compound & symmetry & method & remark & result \\
\hline
Pd$_2$CuSn & Fmmm, No. 69 & HSE & doubtful: the cells may differ in a second way, such as a distortion that only some of them made, so their differences needn't come from the stated change & highest Γ-point phonon frequency of the simulation cell 205.0 cm-1 \\
CoNiAl$_4$ & P4/mmm, No. 123 & PET-OMat-S (machine-learned potential) & - & highest Γ-point phonon frequency of the simulation cell 326.8 cm-1; energy relative to the composition-weighted average of CoAl$_2$ and NiAl$_2$ in their Fm-3m forms -0.986 meV atom⁻¹ \\